Simulation summary

| crystal | symmetry | system | theory | remark | result | experiment |
|---|---|---|---|---|---|---|
| intermetallic AgPt2Cu | Pmmm, orthorhombic | - | HSE06 | - | computed band gap 0.00 eV | - |
| Lu2O2Te | P-3m1, trigonal | +0.5% biaxial strain parallel to (10-10) | HSE06 | without LO-TO splitting | highest zone-center phonon 475 cm-1 | - |
| intermetallic Au2Ga2Sn | P-3m1, trigonal | - | HSE06 | - | volume 21.2 Å³/atom | - |
| Al3B2As5 | Imm2, orthorhombic | - | BEEF-vdW | - | formation energy -0.14 eV/atom | - |
| hexagonal WSi2 | P6222 | +1% uniaxial strain along [1-100] | r²SCAN | - | lattice constant a 4.613 Å; lattice constant c 6.588 Å; density 9.899 g/cm³; mean distance to the nearest neighbour 2.558 Å; shortest distance from Si to its first shell of neighbours 2.552 Å; longest distance from Si to its first shell of neighbours 2.698 Å | unstrained WSi2 (CrSi2 type (C40), P6222): density 10.12 g/cm³ (X-ray density); unstrained WSi2 (CrSi2 type, hexagonal, P6222): a = 4.614, c = 6.414 Å (300 K) |
| magnesium gallium carbide (Mg3GaC) | Pm-3m, cubic | - | GGA-PBEsol | - | resistivity at 300 K 12.2 μΩ cm | - |
| intermetallic MgZnGa | P6_3/mmc, hexagonal | - | GGA-PBEsol | - | bulk modulus 59 GPa | - |
| intermetallic ZnV2Ga4 | I4/mmm, tetragonal | - | HSE06 | - | density of states within about 0.2 eV of the Fermi level 0.354 states/eV per atom | - |
| ordered Si0.75Ge0.25SSe | Imm2, orthorhombic | - | rVV10 | - | formation energy -0.48 eV/atom | - |
| CaRu3B2 | P6/mmm | - | SCAN | - | density of states within about 0.2 eV of the Fermi level 0.964 states/eV per atom | - |
| hafnium tantalum niobium carbide (HfTa4NbC6) | P3m1, trigonal | - | HSE12s | - | density of states within about 0.4 eV of the Fermi level 0.256 states/eV per atom | - |
| wurtzite indium monoarsenide | - | ε_[0001] = -0.8%, uniaxial | GGA-PBEsol | - | energy relative to the unstrained cell 0.535 meV/atom; uniaxial stress, positive in tension -0.759 GPa | - |